First-principles data

DFT-PBEsol run on Y3Tl in Pm-3m, +1.5% biaxial strain in the (111) plane finished: lowest optical phonon at the zone centre (negative if imaginary) = 80.00 cm⁻¹
optB86b-vdW run on CaAuBi in P63mc finished: density of states within about 0.2 eV of the Fermi level = 0.172 states/eV per atom
rVV10 run on AlGa3S4Sn4 in Pm, #6 (remark: doubtful: the cell's symmetry or starting geometry may have kept it from a lower structure) finished: density of states within about 0.4 eV of the Fermi level = 0.363 states/eV per atom
MS2 run on Cs2F3IPd in Amm2, #38 (remark: doubtful: it includes the strain energy of another functional's geometry) finished: energy of formation = -1.89 eV per atom
DSH run on F2O6P2Zr in P-3m1, #164 finished: calculated smallest direct gap = 8.378 eV
GFN1-xTB (tight binding) run on Bi3SbSeTe5 in Pm, +0.5% biaxial strain in the (001) plane finished: volume = 29.4 Å³ per atom
WC run on delta-Al3Ni2, sheared by +2.25% between the [1-100] and [0001] axes finished: density of states within about 0.2 eV of the Fermi level = 0.261 states/eV per atom
DFT-r2SCAN run on CrRbS2 in C2/c, #15, lattice fixed to that of RbCrSe2 finished: largest spin moment on one atom = 2.626 μB
SevenNet-0 (machine-learned potential) run on CsLaSTe in R3m, #160 finished: volume = 38.6 Å³ per atom
LAK run on orthorhombic LaMnO3 finished: density of states within about 0.4 eV of the Fermi level = 0.111 states/eV per atom, spin polarisation near the Fermi level = 100 %, largest spin moment on one atom = 3.794 μB [experiment: ordered moment = 3.7 μB (for Mn)]
DFT-HSE06 run on Al2NiW3 in C2, #5, P = 8 GPa finished: volume = 14.1 Å³ per atom
DFT-PBEsol run on Cd7STe6 in I-4m2, #119 finished: volume = 32.7 Å³ per atom